{"formula": "Mg2SnN", "sg": "No. 194", "case": "(0001) facet", "xc": "r2SCAN meta-GGA", "surface energy γ [J m⁻²]": 0.8}
{"formula": "Ti3TaN4", "sg": "No. 221", "case": "(100) facet", "xc": "GGA-PBEsol", "surface energy γ [J m⁻²]": 1.6}